Calculated properties

Formula	Method	Band offset VBM(InSe) − VBM(BaZnO<sub>2</sub>) [eV]	Band offset CBM(InSe) − CBM(BaZnO<sub>2</sub>) [eV]
P63/mmc InSe(0001) on P3121 BaZnO2(10-10)	r2SCAN+rVV10 with HSE06 band edges	0.39	-2.47